PET-OMat-S+D3(BJ) (machine-learned potential) predicts that CS2 (space group No. 205) (under an applied pressure of 2 GPa) has a volume of 22.3 Å³/atom.

MS-B86bl gives WTa3S7Te (space group No. 6) (remark: doubtful: it includes the strain energy of another functional's geometry) an energy of formation of -0.80 eV/atom.